DFT (r2SCAN) predicts that orthorhombic CuIrSiS4 (Imma) (fixed CuIrGeS4 cell) has a mean nearest-neighbour (NN) spacing of 2.336 Å and a mean bond length between the Si site and its 6 nearest neighbours of 2.365 Å.
B3PW91 gives β-HfMo2O8 (C2/c) a calculated E_g of 4.67 eV.
DFT (r2SCAN) predicts that elpasolite Cs2KScCl6 (Fm-3m) has a calculated smallest valence-to-conduction band gap at the same k-point of 4.543 eV.
DFT (r2SCAN) gives trigonal W2TaSi2C5 (P3m1) a mean atomic volume of 12.1 A^3/atom.
DFT (PBEsol) predicts that rhombohedral GaAl6P4As3 (R3m) (-2% biaxial strain parallel to (11-20)) (remark: without LO-TO splitting) has a top zone-centre optical mode of 475 cm^-1.
BEEF-vdW gives SrCo2Si2 (I4/mmm) (on the lattice of SrCo2Ge2) a DOS within ~0.2 eV of E_F of 0.729 states/eV per atom.
TM predicts that cubic HfFe4Pd (F-43m) (+2.25% shear deformation between [110] and [001]) has a net spin moment of 1.44 Bohr magnetons per atom.
SCAN gives SrYNO (P4/mmm) a formation energy of -2.39 eV atom⁻¹.
hybrid DFT (HSE06) gives Al2NP (Pmn21) (-2% biaxial strain in the (001) plane) a calculated smallest valence-to-conduction band gap at the same k-point of 1.124 eV.
DFT (r2SCAN) gives trigonal MgCuInSn (P3m1) a DOS within ~0.2 eV of E_F of 0.247 states/eV per atom, an isotropically averaged Drude plasma energy of 5.480 eV, a basal-plane Drude plasma energy ħω_p of 5.558 eV, a c-axis unscreened plasma energy of 5.321 eV, a directionally averaged resistivity–mean free path product of 16.83 10⁻¹⁶ Ω m² and a (ρλ)_ab of 16.37 10⁻¹⁶ Ω m².
hybrid DFT (HSE06) gives tetragonal ScAuAg (I4mm) (uniaxially strained by +1% along [110]) a DOS within ~0.2 eV of E_F of 0.284 states/eV per atom, a Fermi-surface average of v_F of 6.788 10⁵ m/s, a strain energy per atom of 1.129 meV atom⁻¹ and a uniaxial tensile stress (negative in compression) of 1.888 GPa.
DFT (PBEsol) gives tetragonal AuCuHgSnS4 (I-4) a mean atomic volume of 22.2 A^3/atom.